Calculated properties

adsorbate-free Ge(100) reconstructed p(2×2) with buckled dimers, reaction AlMe3 → AlMe2* + Me* (dissociative adsorption), 1.28 nm² supercell | r2SCAN+rVV10 (remark: not checked against measurements; a more strongly bound state lies off this path) | adsorption energy before reaction (negative if bound) -0.61 eV